First-principles data

We ran HSE06 on Ba2Pt3O8 (space group C2/m) and found that its calculated minimum vertical gap between the valence and conduction bands is 2.61 eV, its calculated SOC-corrected band gap is 2.56 eV and its calculated smallest direct gap including spin–orbit coupling (SOC) is 2.68 eV.
When C₂₈H₃₂NiP₂S₂ (space group P1̄) is calculated with r²SCAN+rVV10 shifted to the HSE06 gap, the 589 nm refractive index along an indicatrix axis inclined at 45° to b is 1.77, the index of refraction at 589 nm along a principal axis tilted 57° from a is 1.93 and the index of refraction at 589 nm along a principal axis tilted 34° from a is 2.01.